Simulation summary

Crystal	Space group	Method	Nearest-neighbour Y–Se distance [Å]	Nearest-neighbour La–Se distance [Å]
LaY3Se6	#11	r2SCAN+rVV10	2.77	3.05